Simulation summary

Within r2SCAN on HSE06 geometries, a Nb substitutional on Hf next to a Zr substitutional on Hf in baddeleyite-type HfO2 (charge 0, spin 1/2, about C1 symmetry, nucleus: Hf with 7 O at 2.05 to 2.24 Å, 3.39 Å from the atom with the most spin) (remark: hardly checked against measurements for such a metal; the isotropic part lacks core polarization) is found to have an isotropic ¹⁷⁷Hf hyperfine coupling a of 4.79 MHz and an axial ¹⁷⁷Hf hyperfine coupling b (A∥ = a + 2b) of 0.47 MHz.

Within DD-PBE0 on HSE06 geometries, a Sc substitutional on Hf next to a W substitutional on Hf in HfZrO4 (Pc, No. 7) (polar orthorhombic phase, Hf and Zr in alternate (001) planes, charge 0, spin 1/2, about C1 symmetry, nucleus: Hf with 7 O at 2.03 to 2.26 Å, 3.8 Å from the atom with the most spin) (remark: hardly checked against measurements for such a metal; the isotropic part lacks core polarization) is found to have an isotropic ¹⁷⁷Hf hyperfine coupling a of 3.04 MHz and an axial ¹⁷⁷Hf hyperfine coupling b (A∥ = a + 2b) of 0.32 MHz.

A Ni substitutional on Hf in zircon-type HfSiO4 (charge -2, spin 1, about C2v symmetry, nucleus: Hf with 8 O at 2.06 to 2.31 Å, 3.43 Å from the atom with the most spin, mean of 2 alike) was studied in PBEsol on HSE06 geometries (remark: hardly checked against measurements for such a metal; the isotropic part lacks core polarization), where its isotropic ¹⁷⁷Hf hyperfine coupling a equals -1.64 MHz and its axial ¹⁷⁷Hf hyperfine coupling b (A∥ = a + 2b) equals 0.13 MHz.